{"formula": "CoCu2", "sg": "Fm-3m", "xc": "DFT-PBEsol", "density of states within about 0.2 eV of the Fermi level [states/eV per atom]": 1.723, "spin polarisation near the Fermi level [%]": -79.16, "largest spin moment on one atom [μB]": 1.562}
{"formula": "Cu2Sb-type MnAlGe", "case": "(001)-oriented surface, 17.5 Å slab", "xc": "DFT (LDA)", "density of states within about 0.2 eV of the Fermi level [states/eV per atom]": 0.681, "spin polarisation near the Fermi level [%]": -40.19, "largest spin moment on one atom [μB]": 1.869}
{"formula": "monoclinic Nb1 S4 Sc1", "sg": "P2/m, #10", "case": "2D slab, N = 2 layers", "xc": "DFT-PBE", "density of states within about 0.2 eV of the Fermi level [states/eV per atom]": 0.107}
{"formula": "2H-TaS2", "sg": "P6_3/mmc, #194", "case": "2D slab, N = 3 layers", "xc": "PBE+D3(BJ)", "density of states within about 0.2 eV of the Fermi level [states/eV per atom]": 0.744}
{"formula": "tetragonal Nb1 O4 W1", "sg": "P-42_1m, #113", "case": "(100)-oriented surface, 7.4 Å slab", "xc": "DFT-PBE", "density of states within about 0.2 eV of the Fermi level [states/eV per atom]": 0.148}
{"formula": "eta2-AlCu", "sg": "C2/m, #12", "xc": "DFT-PBE", "density of states within about 0.2 eV of the Fermi level [states/eV per atom]": 0.215}
{"formula": "Au1 Cd1", "case": "(11-20)-oriented slab, ca. 8 Å thick, outermost cadmium exchanged for thallium", "xc": "DFT-PBE", "remark": "doubtful", "density of states within about 0.2 eV of the Fermi level [states/eV per atom]": 0.441}
{"formula": "tetragonal Cu2 Ge1 Se4", "sg": "I-42m, #121", "xc": "DFT-PBEsol", "density of states within about 0.2 eV of the Fermi level [states/eV per atom]": 0.731}
{"formula": "Ag1 Li2 Sn2", "case": "(001)-oriented slab, around 10 Å in thickness, indices relative to the ordered structure's axes", "xc": "DFT-PBEsol", "remark": "doubtful", "density of states within about 0.2 eV of the Fermi level [states/eV per atom]": 0.524}
{"formula": "tetragonal Cu1 Ni1 Ru1", "sg": "I4mm, #107", "case": "(110)-oriented surface, 9.1 Å slab", "xc": "DFT-r2SCAN", "density of states within about 0.2 eV of the Fermi level [states/eV per atom]": 1.349}
{"formula": "hexagonal Mo1 N2 Ti1", "sg": "P-6m2, #187", "case": "(11-20)-oriented surface, 7.2 Å slab", "xc": "DFT-PBE", "density of states within about 0.2 eV of the Fermi level [states/eV per atom]": 0.672}
{"formula": "orthorhombic ordered PdGe0.5Si0.5", "sg": "Pmn2_1, #31", "xc": "revPBE", "density of states within about 0.2 eV of the Fermi level [states/eV per atom]": 0.264}
{"formula": "CaN2", "sg": "I4/mmm", "xc": "DFT-r2SCAN", "density of states within about 0.2 eV of the Fermi level [states/eV per atom]": 0.437, "mean Fermi velocity [10⁵ m/s]": 5.554}
{"formula": "hexagonal La1 Lu1", "sg": "P-6m2, #187", "xc": "DFT-PBEsol", "density of states within about 0.2 eV of the Fermi level [states/eV per atom]": 1.807, "mean Fermi velocity [10⁵ m/s]": 2.589, "shear modulus (Hill average) [GPa]": 17.47, "Young's modulus (Hill average) [GPa]": 44.86, "elastic constant C11 [GPa]": 54.77, "elastic constant C12 [GPa]": 19.83}
{"formula": "orthorhombic B4 Cr1", "sg": "Immm, #71", "case": "(110)-oriented surface, 7.3 Å slab", "xc": "DFT-PBEsol", "remark": "doubtful", "density of states within about 0.2 eV of the Fermi level [states/eV per atom]": 0.387}
{"formula": "hexagonal Au1 Pd1", "sg": "P-6m2, #187", "xc": "DFT-PBEsol", "density of states within about 0.2 eV of the Fermi level [states/eV per atom]": 0.610, "mean Fermi velocity [10⁵ m/s]": 5.472}